Simulation summary

Compound & System & Method & Remark & Result \\
\hline
pair of neutral Ca and Ag atoms in vacuum & lowest electronic state found, head-on collision, by centre-of-mass energy & scalar-relativistic ωB97M-V & not checked against measurements & distance of closest approach at 1 eV 2.097 Å; distance of closest approach at 3 eV 1.906 Å; distance of closest approach at 10 eV 1.621 Å; distance of closest approach at 30 eV 1.347 Å; distance of closest approach at 100 eV 1.055 Å; distance of closest approach at 300 eV 0.816 Å \\
pair of neutral I and Tl atoms in vacuum & lowest electronic state found, head-on collision, by centre-of-mass energy & scalar-relativistic CCSD(T) & not checked against measurements; lacks spin-orbit coupling, which matters here & distance of closest approach at 1 eV 2.120 Å; distance of closest approach at 3 eV 2.032 Å; distance of closest approach at 10 eV 1.844 Å; distance of closest approach at 30 eV 1.601 Å; distance of closest approach at 100 eV 1.307 Å \\
pair of neutral F and In atoms in vacuum & lowest electronic state found, head-on collision, by centre-of-mass energy & scalar-relativistic CCSD(T) & not checked against measurements & distance of closest approach at 1000 eV 0.4802 Å; distance of closest approach at 3000 eV 0.3128 Å \\
pair of neutral Ti and Pd atoms in vacuum & lowest electronic state found, head-on collision, by centre-of-mass energy & scalar-relativistic Hartree-Fock & not checked against measurements & distance of closest approach at 1 eV 1.992 Å; distance of closest approach at 3 eV 1.814 Å; distance of closest approach at 10 eV 1.537 Å; distance of closest approach at 30 eV 1.293 Å; distance of closest approach at 100 eV 1.032 Å; distance of closest approach at 300 eV 0.808 Å \\
pair of neutral Kr and Cs atoms in vacuum & lowest electronic state found, head-on collision, by centre-of-mass energy & scalar-relativistic PBE0 & not checked against measurements & distance of closest approach at 1 eV 2.771 Å; distance of closest approach at 3 eV 2.427 Å; distance of closest approach at 10 eV 2.035 Å; distance of closest approach at 30 eV 1.668 Å; distance of closest approach at 100 eV 1.278 Å; distance of closest approach at 300 eV 0.965 Å \\
pair of neutral H and Sc atoms in vacuum & lowest electronic state found, head-on collision, by centre-of-mass energy & scalar-relativistic Hartree-Fock & not checked against measurements & distance of closest approach at 1000 eV 0.138 Å; distance of closest approach at 3000 eV 0.0658 Å \\
pair of neutral La and Lu atoms in vacuum & lowest electronic state found, head-on collision, by centre-of-mass energy & scalar-relativistic LDA & not checked against measurements & distance of closest approach at 1 eV 2.025 Å; distance of closest approach at 3 eV 1.931 Å; distance of closest approach at 10 eV 1.750 Å; distance of closest approach at 30 eV 1.515 Å; distance of closest approach at 100 eV 1.239 Å; distance of closest approach at 300 eV 0.990 Å \\
pair of neutral As and Te atoms in vacuum & lowest electronic state found, head-on collision, by centre-of-mass energy & scalar-relativistic Hartree-Fock & not checked against measurements & distance of closest approach at 1 eV 2.037 Å; distance of closest approach at 3 eV 1.917 Å; distance of closest approach at 10 eV 1.708 Å; distance of closest approach at 30 eV 1.465 Å; distance of closest approach at 100 eV 1.164 Å; distance of closest approach at 300 eV 0.912 Å \\
pair of neutral N and Re atoms in vacuum & lowest electronic state found, head-on collision, by centre-of-mass energy & scalar-relativistic MP2 & not checked against measurements & distance of closest approach at 300 eV 0.661 Å; distance of closest approach at 1000 eV 0.4608 Å; distance of closest approach at 3000 eV 0.3111 Å \\
pair of neutral S and Co atoms in vacuum & lowest electronic state found, head-on collision, by centre-of-mass energy & scalar-relativistic r²SCAN & not checked against measurements; r2SCAN's free Co atom has a configuration that isn't the lowest in CCSD(T) & distance of closest approach at 1 eV 1.497 Å; distance of closest approach at 3 eV 1.441 Å; distance of closest approach at 10 eV 1.312 Å; distance of closest approach at 30 eV 1.114 Å; distance of closest approach at 100 eV 0.878 Å \\
pair of neutral B and V atoms in vacuum & lowest electronic state found, head-on collision, by centre-of-mass energy & scalar-relativistic r²SCAN & not checked against measurements; r2SCAN's free V atom has a configuration that isn't the lowest in CCSD(T) & distance of closest approach at 1 eV 1.355 Å; distance of closest approach at 3 eV 1.262 Å; distance of closest approach at 10 eV 1.091 Å; distance of closest approach at 30 eV 0.903 Å; distance of closest approach at 100 eV 0.692 Å \\
pair of neutral Ge and Kr atoms in vacuum & lowest electronic state found, head-on collision, by centre-of-mass energy & scalar-relativistic CCSD(T) & not checked against measurements & distance of closest approach at 1000 eV 0.610 Å; distance of closest approach at 3000 eV 0.4234 Å \\
an isolated pair of neutral O and Xe atoms & lowest electronic state found, head-on collision, by centre-of-mass energy & scalar-relativistic CCSD(T) & not checked against measurements & distance of closest approach at 1 eV 1.705 Å; distance of closest approach at 3 eV 1.555 Å; distance of closest approach at 10 eV 1.364 Å; distance of closest approach at 30 eV 1.171 Å; distance of closest approach at 100 eV 0.938 Å; distance of closest approach at 300 eV 0.702 Å \\
pair of neutral K and Hf atoms in vacuum & lowest electronic state found, head-on collision, by centre-of-mass energy & scalar-relativistic r²SCAN & not checked against measurements; lacks spin-orbit coupling, which matters here & distance of closest approach at 1 eV 2.313 Å; distance of closest approach at 3 eV 2.022 Å; distance of closest approach at 10 eV 1.692 Å; distance of closest approach at 30 eV 1.398 Å; distance of closest approach at 100 eV 1.085 Å \\
an isolated pair of neutral Cr and Rh atoms & lowest electronic state found, head-on collision, by centre-of-mass energy & scalar-relativistic ωB97M-V & not checked against measurements & distance of closest approach at 1 eV 1.681 Å; distance of closest approach at 3 eV 1.587 Å; distance of closest approach at 10 eV 1.420 Å; distance of closest approach at 30 eV 1.234 Å; distance of closest approach at 100 eV 1.010 Å; distance of closest approach at 300 eV 0.802 Å \\
an isolated pair of neutral Ne and Co atoms & lowest electronic state found, head-on collision, by centre-of-mass energy & scalar-relativistic PBE0 & not checked against measurements & distance of closest approach at 1 eV 1.894 Å; distance of closest approach at 3 eV 1.580 Å; distance of closest approach at 10 eV 1.303 Å; distance of closest approach at 30 eV 1.073 Å; distance of closest approach at 100 eV 0.818 Å; distance of closest approach at 300 eV 0.594 Å \\